Computed values

crystal & space group & functional & E_above_hull [meV atom⁻¹] & E$_{coh}$ [eV per atom] & density [g/cm3] & net magnetisation [μB per formula unit] & DFT+SOC formation energy [eV per atom] \\
\hline
Cm$_2$O$_2$(SO$_4$) & C2/c, monoclinic & DFT-r2SCAN & 0.0 & 5.87 & 8.99 & 0.00 & -2.788 \\